DFT results

Crystal, System, Method, Remark, Result
amorphous In-Ga-Zn-O (In:Ga:Zn = 1:3:2), "Ga atom (bonded to 5 O; to 4 O without the defect; 3.24 Å from the defect) at an O vacancy (charge 0; the missing O was bonded to 2 In, 1 Ga and 1 Zn; nearest metals In at 1.8 Å, Zn at 1.9 Å, In at 2.3 Å, Zn at 3.2 Å and Ga at 3.2 Å)", LAK on r²SCAN geometries, such values missed their lab check; a learned potential made the glass; includes a lasting rearrangement of the glass, ⁷¹Ga quadrupole coupling constant (C_Q) 36.9 MHz
amorphous In-Ga-Zn oxide (In:Ga:Zn = 1:2:1), "Ga atom (bonded to 5 O at 1.89 to 2.05 Å), defect-free, quenched sample 8", r²SCAN with semicore states, such values missed their lab check; a learned potential made the glass, ⁷¹Ga quadrupole coupling constant (C_Q) -10.9 MHz
InGaZnO4 with an amorphous structure, "Ga atom (neighbours O at 1.83, 1.86 and 1.88 Å; H at 1.56 Å; nearest metal Ga at 2.93 Å; 1.56 Å from the defect) at an O vacancy holding one H (charge -1; as H on metal; the missing O was bonded to 1 In, 2 Ga and 1 Zn; nearest metals Ga at 1.5 Å, Zn at 1.7 Å, In at 2.4 Å, Ga at 2.5 Å and Ga at 2.9 Å)", LAK on r²SCAN geometries, "such values missed their lab check; a learned potential made the glass; it may ionize in a larger cell; metals trap two of the electrons, and in HSE06 such forms are almost never as stable as charge +1; the sign means little, as η is near 1", ⁷¹Ga quadrupole coupling constant (C_Q) 11.6 MHz; EFG tensor asymmetry 1
amorphous In-Ga-Zn-O (In:Ga:Zn = 1:3:6), "Ga atom (bonded to 4 O; to 5 O without the defect; 2.17 Å from the defect) at an O vacancy (charge +2; the missing O was bonded to 1 In, 1 Ga and 2 Zn; nearest metals Ga at 2.2 Å, Zn at 2.2 Å, Zn at 2.3 Å, In at 2.5 Å and Zn at 2.9 Å)", DFT-r2SCAN, such values missed their lab check; a learned potential made the glass, ⁷¹Ga quadrupole coupling constant (C_Q) 20.8 MHz; EFG tensor asymmetry 0.73
amorphous gallium zinc oxide with an atomic Ga:Zn ratio of 2:1, "Ga atom (bonded to 4 O at 1.82 to 1.90 Å), quenched sample no. 5, free of defects", LAK on r²SCAN geometries, such values missed their lab check; a learned potential made the glass, ⁷¹Ga quadrupole coupling constant (C_Q) 18.8 MHz
amorphous In-Ga-Zn-O (In:Ga:Zn = 2:3:1), "Ga atom (bonded to 5 O; to 4 O without the defect; 2.47 Å from the defect) at interstitial H (charge -1; as a hydroxyl; nearest metals Ga at 2.5 Å, In at 2.7 Å, Ga at 2.9 Å, In at 2.9 Å and Ga at 3.1 Å)", LAK on r²SCAN geometries, "such values missed their lab check; a learned potential made the glass; metals trap two of the electrons, and in HSE06 such forms are almost never as stable as charge +1", ⁷¹Ga quadrupole coupling constant (C_Q) 28.0 MHz
amorphous gallium zinc oxide with an atomic Ga:Zn ratio of 1:2, "Ga atom (bonded to 4 O at 1.79 to 1.99 Å), quenched sample no. 6, free of defects", r²SCAN with semicore states, such values missed their lab check; a learned potential made the glass, ⁷¹Ga quadrupole coupling constant (C_Q) 30.8 MHz
amorphous indium gallium oxide with an atomic In:Ga ratio of 1:5, "Ga atom (bonded to 5 O; 3.38 Å from the defect) at an O vacancy (charge +2; the missing O was bonded to 3 Ga; nearest metals Ga at 2.0 Å, Ga at 2.0 Å, Ga at 2.3 Å, Ga at 2.8 Å and Ga at 3.0 Å)", HSE06 on r²SCAN geometries, such values missed their lab check; a learned potential made the glass, ⁷¹Ga quadrupole coupling constant (C_Q) 22.6 MHz
amorphous indium gallium oxide with an atomic In:Ga ratio of 2:1, "Ga atom (neighbours O at 1.91, 1.92, 1.94 and 2.08 Å; H at 1.65 Å; nearest metal In at 3.15 Å; 1.65 Å from the defect) at an O vacancy holding one H (charge -1; as H on metal; the missing O was bonded to 1 In and 2 Ga; nearest metals Ga at 1.8 Å, Ga at 2.0 Å, In at 2.4 Å, Ga at 2.8 Å and In at 3.1 Å)", LAK on r²SCAN geometries, "such values missed their lab check; a learned potential made the glass; it may ionize in a larger cell; metals trap two of the electrons, and in HSE06 such forms are almost never as stable as charge +1", ⁷¹Ga quadrupole coupling constant (C_Q) 15.0 MHz; EFG tensor asymmetry 0.83
amorphous In-Ga-Zn-O (In:Ga:Zn = 1:4:1), "Ga atom (bonded to 4 O at 1.78 to 1.86 Å), quenched sample no. 7, free of defects", r²SCAN with semicore states, such values missed their lab check; a learned potential made the glass, ⁷¹Ga quadrupole coupling constant (C_Q) 21.8 MHz
Ga2O3 with an amorphous structure, "Ga atom (bonded to 4 O; 3.49 Å from the defect) at interstitial H (charge +1; as a hydroxyl; nearest metals Ga at 2.4 Å, Ga at 2.4 Å, Ga at 2.6 Å, Ga at 2.7 Å and Ga at 3.4 Å)", HSE06 on r²SCAN geometries, such values missed their lab check; a learned potential made the glass, ⁷¹Ga quadrupole coupling constant (C_Q) 27.4 MHz
amorphous gallium zinc oxide with an atomic Ga:Zn ratio of 5:1, "Ga atom (bonded to 5 O; 3.57 Å from the defect) at two interstitial H from a split H2 (charge 0; as one H on metal and a hydroxyl; the metals nearest to either H are Ga at 1.6 Å, Ga at 2.4 Å, Ga at 2.5 Å, Zn at 2.8 Å and Ga at 3.0 Å)", HSE06 on r²SCAN geometries, "such values missed their lab check; a learned potential made the glass; the sign means little, as η is near 1", ⁷¹Ga quadrupole coupling constant (C_Q) 14.2 MHz
amorphous In-Ga-Zn-O (In:Ga:Zn = 2:1:3), "Ga atom (bonded to 5 O; 2.71 Å from the defect) at interstitial H (charge +1; as a hydroxyl; nearest metals Zn at 2.4 Å, Zn at 2.5 Å, In at 2.5 Å, Ga at 2.7 Å and In at 2.7 Å)", DFT-r2SCAN, "such values missed their lab check; a learned potential made the glass; includes a lasting rearrangement of the glass; the sign means little, as η is near 1", ⁷¹Ga quadrupole coupling constant (C_Q) 14.7 MHz; EFG tensor asymmetry 0.96
amorphous indium gallium oxide with an atomic In:Ga ratio of 1:1, "Ga atom (bonded to 4 O; to 5 O without the defect; 3.06 Å from the defect) at interstitial H (charge -1; as H on metal; nearest metals In at 1.8 Å, In at 2.0 Å, Ga at 3.1 Å, Ga at 3.5 Å and Ga at 3.7 Å)", LAK on r²SCAN geometries, such values missed their lab check; a learned potential made the glass; usually not the lowest form at this charge, ⁷¹Ga quadrupole coupling constant (C_Q) -21.0 MHz
amorphous In-Ga-Zn oxide (In:Ga:Zn = 3:1:1), "Ga atom (bonded to 4 O; 3.80 Å from the defect) at an O vacancy holding two H (charge 0; as two H on metals; the missing O was bonded to 4 In; nearest metals In at 2.1 Å, In at 2.2 Å, In at 2.4 Å, In at 2.6 Å and In at 3.8 Å)", HSE06 on r²SCAN geometries, such values missed their lab check; a learned potential made the glass; the structure isn't a minimum in HSE06, ⁷¹Ga quadrupole coupling constant (C_Q) 25.3 MHz
amorphous In-Ga-Zn-O (In:Ga:Zn = 5:1:6), "Ga atom (bonded to 4 O; 3.90 Å from the defect) at an O vacancy (charge 0; the missing O was bonded to 1 In and 3 Zn; nearest metals In at 1.8 Å, Zn at 1.9 Å, Zn at 2.1 Å, Zn at 2.7 Å and Zn at 3.7 Å)", DFT-r2SCAN, "such values missed their lab check; a learned potential made the glass; the sign means little, as η is near 1", ⁷¹Ga quadrupole coupling constant (C_Q) -17.6 MHz; EFG tensor asymmetry 0.94
amorphous indium gallium oxide with an atomic In:Ga ratio of 1:2, "Ga atom (bonded to 5 O; 3.90 Å from the defect) at an O vacancy (charge 0; the missing O was bonded to 2 In and 1 Ga; nearest metals Ga at 1.6 Å, In at 1.7 Å, In at 2.7 Å, In at 2.9 Å and Ga at 3.4 Å)", LAK on r²SCAN geometries, such values missed their lab check; a learned potential made the glass, ⁷¹Ga quadrupole coupling constant (C_Q) 19.3 MHz
amorphous In-Ga-Zn-O (In:Ga:Zn = 2:1:2), "Ga atom (bonded to 4 O; to 5 O without the defect; 2.03 Å from the defect) at an O vacancy (charge +2; the missing O was bonded to 2 In and 1 Ga; nearest metals Ga at 2.0 Å, In at 2.2 Å, In at 2.5 Å, Ga at 3.3 Å and Zn at 3.6 Å)", HSE06 on r²SCAN geometries, such values missed their lab check; a learned potential made the glass; includes a lasting rearrangement of the glass, ⁷¹Ga quadrupole coupling constant (C_Q) 19.5 MHz
amorphous gallium zinc oxide with an atomic Ga:Zn ratio of 1:1, "Ga atom (bonded to 4 O; 3.17 Å from the defect) at interstitial H (charge +1; as a hydroxyl; nearest metals Zn at 2.2 Å, Zn at 2.5 Å, Ga at 2.7 Å, Zn at 2.7 Å and Ga at 2.8 Å)", LAK on r²SCAN geometries, such values missed their lab check; a learned potential made the glass; includes a lasting rearrangement of the glass, ⁷¹Ga quadrupole coupling constant (C_Q) -26.6 MHz
amorphous In-Ga-Zn-O (In:Ga:Zn = 3:2:1), "Ga atom (bonded to 4 O at 1.84 to 1.89 Å), quenched sample no. 6, free of defects", r²SCAN with semicore states, such values missed their lab check; a learned potential made the glass, ⁷¹Ga quadrupole coupling constant (C_Q) -9.2 MHz
amorphous indium gallium oxide with an atomic In:Ga ratio of 3:1, "Ga atom (bonded to 5 O; to 6 O without the defect; 2.21 Å from the defect) at an O vacancy holding two H (charge +2; as one H on metal and a hydroxyl; the missing O was bonded to 3 In and 1 Ga; nearest metals In at 2.1 Å, Ga at 2.2 Å, In at 2.2 Å, In at 2.5 Å and In at 3.4 Å)", DFT-r2SCAN, such values missed their lab check; a learned potential made the glass, ⁷¹Ga quadrupole coupling constant (C_Q) -15.0 MHz; EFG tensor asymmetry 0.82